## LiBTe2 (space group I-42d, No. 122), (110) facet
r²SCAN+rVV10 results
E_surf: 0.4 J m-2

## RuRh3In4 (space group R3)
r²SCAN+rVV10 results
ΔH_f: -0.2 eV per atom

## TaC (space group P6_3/mmc, No. 194)
r²SCAN+rVV10 results
imaginary part of the interband dielectric function averaged over 800–2500 nm: 67.1
volume-normalized absorption cross-section of a small spherical particle in water, averaged over λ = 700–1350 nm: 3.1 μm² per μm³
volume-normalized absorption cross-section of a small spherical particle in water, averaged over λ = 400–700 nm: 23.2 μm² per μm³

## In4S3 (space group Pnma)
r²SCAN results
magnetic moment per atom: 0.0 μ_B/atom

## KCuO2 (space group I4_1/amd, No. 141)
r²SCAN+U results
magnetic moment per atom: 0.0 μ_B/atom

## LiGa2Ge2 (space group P3m1)
r²SCAN results
average volume per atom: 20 Å³ per atom

## TmMgAgSb2 (space group P3m1, No. 156)
HSE results
remark: 4f levels left out
computed bandgap: 0.6 eV

## ZnSc2Mo3N6 (space group P3m1, No. 156)
r²SCAN+rVV10 results
average volume per atom: 10 Å³ per atom

## Ni2ZnAl (space group Fm-3m), spin-orbit: if heavy
phonons alone in r²SCAN, at 300 K results
intrinsic (phonon-limited) resistivity ρ at 300 K: 6.07 micro-ohm cm
electron MFP at 300 K (r²SCAN, incl. SOC correction if any): 15.0 nm

## Cu2AuTaTe4 (space group P-3m1, No. 164)
r²SCAN+rVV10 results
density ρ: 8.94 g/cc
energy relative to the most stable decomposition products: 241 meV per atom
cohesive energy per atom: 3.83 eV per atom
density of states at the Fermi level: 0.44 per eV per atom

## Sn3Se4 (space group R-3m, No. 166)
optB86b-vdW results
average volume per atom: 26 Å³ per atom

## In2Sn2Bi (space group Cmcm, No. 63)
r²SCAN results
magnetic moment per atom: 0.0 μ_B/atom